Calculated properties

## InGaZnO4 (space group P2/m), Al-O pair (Al_Ga–O_i), Ga and Zn ordered in rows, charge -2, C1 symmetry, atom: the defect's Al, with 5 O as neighbours
r²SCAN results
remark: the structure may be metastable in r2SCAN
highest single-atom vibrational wavenumber with all other atoms frozen: 558 cm⁻¹
Einstein wavenumber along the intermediate principal axis (all other atoms fixed): 507 cm⁻¹
lowest principal Einstein frequency of the atom with the rest of the lattice held fixed: 369 cm⁻¹

## monoclinic ZrO2 (space group P2_1/c), Ge-Si pair (Ge_Zr–Si_Zr), charge 0, C1 symmetry, atom: the defect's Si, with 4 O as neighbours
r²SCAN results
highest single-atom vibrational wavenumber with all other atoms frozen: 640 cm⁻¹
Einstein wavenumber along the intermediate principal axis (all other atoms fixed): 623 cm⁻¹
lowest principal Einstein frequency of the atom with the rest of the lattice held fixed: 511 cm⁻¹

## 4H-SiC (space group P6_3mc), As-P pair (As_Si–P_Si), 4H polytype, charge 0, Cs symmetry, atom: the defect's P, with 4 C as neighbours
r²SCAN results
remark: the structure may be metastable in r2SCAN
highest single-atom vibrational wavenumber with all other atoms frozen: 604 cm⁻¹
Einstein wavenumber along the intermediate principal axis (all other atoms fixed): 519 cm⁻¹
lowest principal Einstein frequency of the atom with the rest of the lattice held fixed: 422 cm⁻¹

## alpha-Al2O3, Mg-N pair (Mg_Al–N_O), charge +1, C1 symmetry, atom: the defect's N, with 1 O, 2 Al and 1 Mg as neighbours
r²SCAN results
highest single-atom vibrational wavenumber with all other atoms frozen: 737 cm⁻¹
Einstein wavenumber along the intermediate principal axis (all other atoms fixed): 623 cm⁻¹
lowest principal Einstein frequency of the atom with the rest of the lattice held fixed: 472 cm⁻¹

## monoclinic HfO2 (space group P21/c), S on O's site next to Sc on Hf's site, charge +3, at a 3-fold site of O, C1 symmetry, atom: the defect's S, with 2 O, 1 Sc and 4 Hf as neighbours
RPBE at r2SCAN's lattice results
highest single-atom vibrational wavenumber with all other atoms frozen: 469 cm⁻¹

## cubic GaAs, Zn-H pair (Zn_Ga–H_i), charge 0, C3v symmetry, atom: the defect's H, with 1 As and 1 Zn as neighbours
r²SCAN results
highest single-atom vibrational wavenumber with all other atoms frozen: 2193 cm⁻¹
Einstein wavenumber along the intermediate principal axis (all other atoms fixed): 369 cm⁻¹
lowest principal Einstein frequency of the atom with the rest of the lattice held fixed: 369 cm⁻¹

## diamond cubic Si, Au-Li pair (Au_Si–Li_i), charge 0, C3v symmetry, atom: the defect's Li, with 9 Si and 1 Au as neighbours
HSE06 at r2SCAN's lattice results
remark: the ground state's spin is unsure
highest local vibrational mode (LVM) frequency with only this atom allowed to move (64-site supercell, single-k-point sampling): 432 cm⁻¹

## Cu2O (space group Pn-3m), N on O's site next to Zn on Cu's site, charge 0, C3v symmetry, atom: the defect's N, with 3 Cu and 1 Zn as neighbours
r²SCAN results
highest single-atom vibrational wavenumber with all other atoms frozen: 637 cm⁻¹
Einstein wavenumber along the intermediate principal axis (all other atoms fixed): 636 cm⁻¹
lowest principal Einstein frequency of the atom with the rest of the lattice held fixed: 632 cm⁻¹

## beta-Ga2O3 (space group C2/m), Be-S pair (Be_Ga–S_O), charge -1, at a 4-fold site of Ga and a 3-fold site of O, Cs symmetry, atom: the defect's Be, with 3 O and 1 S as neighbours
RPBE at r2SCAN's lattice results
highest single-atom vibrational wavenumber with all other atoms frozen: 731 cm⁻¹

## ordered Hf0.5Zr0.5O2 (space group Pc), substitutional F on the O site (F_O), polar orthorhombic phase, Hf and Zr in alternate (001) planes, charge 0, at a 3-fold site of O, C1 symmetry, atom: the defect's F, with 2 Zr, 1 Hf and 3 O as neighbours
HSE06 at r2SCAN's lattice results
highest single-atom vibrational wavenumber with all other atoms frozen: 412 cm⁻¹

## cubic Y2O3 (space group Ia-3), N-N pair (N_O–N_O), charge +3, C1 symmetry, atom: one of the defect's two N, with 1 N and 3 Y as neighbours
r²SCAN results
highest single-atom vibrational wavenumber with all other atoms frozen: 1332 cm⁻¹
Einstein wavenumber along the intermediate principal axis (all other atoms fixed): 348 cm⁻¹
lowest principal Einstein frequency of the atom with the rest of the lattice held fixed: 159 cm⁻¹

## bixbyite In2O3 (space group Ia-3), N on O's site next to N on O's site, charge +2, C2 symmetry, atom: one of the defect's two N, with 1 N and 3 In as neighbours
r²SCAN results
highest single-atom vibrational wavenumber with all other atoms frozen: 972 cm⁻¹
Einstein wavenumber along the intermediate principal axis (all other atoms fixed): 380 cm⁻¹
lowest principal Einstein frequency of the atom with the rest of the lattice held fixed: 291 cm⁻¹

## BN (space group F-43m), C on N's site next to a vacancy of N, charge 0, Cs symmetry, atom: the defect's C, with 4 B as neighbours
RPBE at r2SCAN's lattice results
highest single-atom vibrational wavenumber with all other atoms frozen: 1050 cm⁻¹

## diamond-cubic Ge, S-S pair (S_Ge–S_Ge), at the measured lattice, charge +2, D3d symmetry, atom: the other of the defect's two S, with 3 Ge as neighbours
r²SCAN results
highest single-atom vibrational wavenumber with all other atoms frozen: 269 cm⁻¹
Einstein wavenumber along the intermediate principal axis (all other atoms fixed): 269 cm⁻¹
lowest principal Einstein frequency of the atom with the rest of the lattice held fixed: 193 cm⁻¹

## cubic Sc2O3 (space group Ia-3), N on O's site, charge +4, C1 symmetry, atom: the defect's N, with 2 O and 4 Sc as neighbours
r²SCAN results
highest single-atom vibrational wavenumber with all other atoms frozen: 882 cm⁻¹
Einstein wavenumber along the intermediate principal axis (all other atoms fixed): 751 cm⁻¹
lowest principal Einstein frequency of the atom with the rest of the lattice held fixed: 238 cm⁻¹